Q: What does r²SCAN give for the (100) surface of IrNi (I41/amd) (5.4 Å film)?
A: The vacuum work function is 5.4 eV.

Task: estimate the GGA-PBEsol result for a film, in (11$\bar{2}$0) orientation, of Mg$_2$LaZn$_2$Sn$_2$ (roughly 9 angstroms thick, using the ordered phase's crystallographic axes, outermost magnesium atoms replaced by cadmium) (remark: doubtful: the cells may differ in a second way, such as a distortion that only some of them made, so their differences needn't come from the stated change).
Answer: vacuum work function 4.1 eV

Q: What does HSE give for a (010) slab of Sc$_6$GeS$_5$ (C2/m) (11.0 Å thick film)?
A: The vacuum work function is 2.9 eV.

Q: What does SCAN+rVV10 give for a (110) slab of Hf$_5$Ru$_4$In (P4/mmm) (9.0 Å thick film)?
A: The vacuum work function is 4.4 eV.

Q: What does LDA give for a (001) slab of Ca$_4$Rh$_2$Zn$_3$ (C2/m) (13.1 Å thick film)?
A: The vacuum work function is 1.8 eV.

Q: What does LDA give for the (11-20) surface of YNi4ZnSn2 (R-3m) (4.2 Å film)?
A: The vacuum work function is 4.3 eV.

Task: estimate the r²SCAN result for a (100) slab of Cr$_4$Fe (C2/m) (11.5 Å thick film) (remark: doubtful).
Answer: vacuum work function 4.2 eV

Task: estimate the HSE12s result for the (100) surface of RuAl8 (I4/mmm) (12.6 Å film).
Answer: vacuum work function 3.9 eV